Calculations on half-Heusler MgPdSb (F-43m, #216) with phonons alone in r2SCAN, at 300 K yield an electron λ_mfp (300 K, r2SCAN) of 11.5 nm.
Calculations on P1 Se1 Y2 (R-3m, #166) with DFT (r2SCAN) yield a magnetic moment per atom of 0.00 μ_B/atom.
With DFT (r2SCAN), we obtain for B2 Hg3 O6 (R-3c, #167) a calculated minimum direct energy gap of 3.11 eV.
Calculations on defect chalcopyrite HgGa2Se4 (I-4) with r2SCAN+rVV10 yield a total (electronic + ionic) dielectric constant of 12.3.
With r2SCAN+rVV10, we obtain for K1 Na2 O4 V1 (I-42m, #121) (no spin) a mean atomic volume of 14.6 Å3/atom.
With DFT (r2SCAN), we obtain for LaPdCd (P-62m) a mean atomic volume of 23.9 Å3/atom.
With anisotropic Eliashberg theory in r2SCAN, we obtain for Ba1 La1 Pt2 (P2_1/m, #11) an anisotropic Migdal–Eliashberg critical temperature Tc calculated with r²SCAN of 0.0 K.
Calculations on In1 Lu1 Pb1 S4 (Pnma, #62) with DFT (r2SCAN) yield a high-frequency relative permittivity of 8.20, a frequency of the lowest-lying optic mode at the zone centre of 20 cm-1, a highest zone-centre vibrational frequency including the LO shift of 341 cm-1 and a mean polar phonon frequency of 39 cm-1.
Calculations on Ge2 Li3 Mg1 Pt2 (R3m, #160) with DFT (r2SCAN) yield a ΔEf of -0.65 eV atom⁻¹.
With r2SCAN+rVV10, we obtain for Mg(ClO2)2 (P21/c) a total (electronic + ionic) dielectric constant of 5.0.
With DFT (r2SCAN), we obtain for F6 Sn1 Zr1 (R-3, #148) (remark: without LO-TO splitting) an ω_max(Γ) of 599 cm-1.
Calculations on Ba1 Ge2 (P4_332, #212) with DFT (r2SCAN) yield a ΔEf of -0.58 eV atom⁻¹.